With DFT (r2SCAN), we obtain for TaW<sub>2</sub>Mo (space group Immm) a ρλ figure of merit along the worst transport axis of 10.5 ×10⁻¹⁶ Ω m².

Calculations on PZO (space group Pnma) with DFT (r2SCAN) yield a density of states effective mass for electrons of 0.42 m0, a conduction-band effective DOS at room temperature of 6.8e+18 per cm³, an energy separation between the two lowest conduction bands of 0.46 eV, an effective mass of holes of 0.97 m0, a valence band DOS mass of 2.0 m0 and a 300 K effective density of valence-band states N<sub>V</sub> of 7e+19 per cm³.

With DFT (r2SCAN), we obtain for YAuZn2 (space group Cmcm) an elastic constant C<sub>44</sub> of 34.4 GPa, an elastic constant C<sub>55</sub> of 52.7 GPa and an elastic constant C<sub>66</sub> of 19.5 GPa.

With DFT (r2SCAN), we obtain for Y<sub>6</sub>AlSi<sub>2</sub> (space group Immm) an elastic constant C<sub>44</sub> of 50.1 GPa, an elastic constant C<sub>55</sub> of 45.2 GPa and an elastic constant C<sub>66</sub> of 46.3 GPa.

Calculations on Mg<sub>2</sub>PdZn<sub>5</sub> (space group I4/mmm) with DFT (r2SCAN) yield an imaginary part of the interband dielectric function at 0.5 eV of 90, an imaginary part of the interband dielectric function at 0.75 eV of 57, an imaginary part of the interband dielectric function at 1 eV of 47, an imaginary part of the interband dielectric function at 1.25 eV of 39, an imaginary part of the interband dielectric function at 1.5 eV of 29 and an imaginary part of the interband dielectric function at 2 eV of 17.

With r2SCAN+U+rVV10, we obtain for KBaMnBr<sub>5</sub> (space group C2/c) a theoretical min. direct gap of 4.24 eV.

With DFT (r2SCAN), we obtain for La<sub>2</sub>MgRh<sub>4</sub>Si<sub>3</sub> (space group P-4m2) a free-carrier plasma energy without interband screening of 3.70 eV, a minimum Drude plasma frequency over polarization directions of 3.01 eV, a first (lowest) plasmon energy of 15.01 eV, a solar-weighted absorptance of an optically thick sample of 44 %, a visible transmittance T<sub>vis</sub> at a film thickness of 10 nm of 28 % and a spectral width of the indefinite-permittivity range of 0.00 eV.

Calculations on NdCuGe<sub>2</sub> (space group Cmcm) with DFT (r2SCAN) yield an average volume per atom of 19.3 A^3/atom.

Calculations on Ni7Ir3 (space group C2/m) with DFT (r2SCAN) yield a density of states at the Fermi level of 1.22 per eV per atom.

Calculations on KPrPdO<sub>3</sub> (space group C2/m) with DFT (r2SCAN) yield an elastic constant C<sub>44</sub> of 26.2 GPa, an elastic constant C<sub>55</sub> of 30.0 GPa, an elastic constant C<sub>66</sub> of 61.7 GPa, an elastic constant C<sub>15</sub> of 16.0 GPa, an elastic constant C<sub>25</sub> of 4.9 GPa and an elastic constant C<sub>35</sub> of 0.7 GPa.

Calculations on LaNiRuB<sub>2</sub> (space group I-4m2) with DFT (r2SCAN) yield a shortest Ni–B distance of 2.07 Å, a shortest Ru–B distance of 2.07 Å and a shortest La–B distance of 3.13 Å.

With r2SCAN shifted to the HSE06 gap + SOC, we obtain for bismuth magnesium titanate (space group P2<sub>1</sub>/c) a refractive index in the long-wavelength limit of 2.54, a high-frequency relative permittivity of 6.47, a n at 589 nm of 2.70, an optical anisotropy Δn in the long-wavelength limit of 0.063, a Δn(589 nm) of 0.077 and a ν<sub>d</sub> of 13.

Calculations on SnB<sub>12</sub>H<sub>12</sub> (space group C2/c) with DFT (r2SCAN) yield a CBM effective mass of 1.40 m0.

Calculations on Sc<sub>8</sub>Ru<sub>2</sub>Pd (space group Imm2) with DFT (r2SCAN) yield an avg. Bader vol. (Sc) of 13.4 Å³, an avg. Bader vol. (Ru) of 39.6 Å³ and an avg. Bader vol. (Pd) of 37.2 Å³.

Calculations on Y<sub>6</sub>P<sub>5</sub>Br (space group C2/m) with DFT (r2SCAN) yield an imaginary part of the interband dielectric function at 3 eV of 8.0 and an imaginary part of the interband dielectric function at 5 eV of 8.4.

Calculations on Ca<sub>2</sub>Mg<sub>2</sub>Cu (space group Ibam) with DFT (r2SCAN) yield a theoretical band gap E<sub>g</sub> of 0.00 eV.